Computed values

## rutile (TiO2), titanium-site zinc, net spin 1 μB at charge -1 and 0 μB at charge -2
HSE results
remark: one charge is never the lowest (negative U); depends on the cell's size; such barriers missed their lab check, and real ones can be far lower
classical capture barrier from the configuration-coordinate curves (electron capture at charge -1): 0.61 eV

## baddeleyite (ZrO2), oxygen-site selenium, on the O site with 3 Zr neighbours at a mean 2.09 Å, net spin 0 μB at charge +4 and 1 μB at charge +3, in a metastable form at charge +4
DD-r²SCAN results
remark: it has rearranged away from the named sites; one charge is never the lowest (negative U); such barriers missed their lab check, and real ones can be far lower
classical capture barrier from the configuration-coordinate curves (electron capture at charge +4): 2.06 eV
Marcus capture barrier (electron capture at charge +4): 0.38 eV

## monoclinic HfO2 (space group P21/c), defect pair of hafnium-site lanthanum and copper in an interstitial position, net spin 1 μB at charge +1 and 0 μB at charge 0
DD-r²SCAN results
remark: one vibration describes it poorly; such barriers missed their lab check, and real ones can be far lower
classical capture barrier from the configuration-coordinate curves (electron capture at charge +1): 1.67 eV
Marcus capture barrier (electron capture at charge +1): 0.41 eV

## ZnGaInO4 (space group P2/m), defect pair of gallium-site silicon and the indium vacancy, with its cations ordered, on the In site with 6 O neighbours at a mean 2.19 Å, net spin 1 μB at charge -1 and 0 μB at charge -2
HSE results
remark: such barriers missed their lab check, and real ones can be far lower
classical capture barrier from the configuration-coordinate curves (electron capture at charge -1): 0.05 eV